First-principles data

## amorphous HfO2 with 6.7 OH per nm², C atom (bonded to 3 H and C; one of 3 alike) of intact adsorbed tBuCOOH, coverage 0.84 per nm²
HSE06 ΔSCF on r²SCAN+rVV10 geometries results
remark: its lab check passed, but had no case like this; one small patch, and a learned potential made the glass; at best metastable, as a reacted form is lower
C 1s core-electron binding energy (CEBE) from the adsorbate-free substrate's vacuum level on a scale anchored to one measured line: 289.70 eV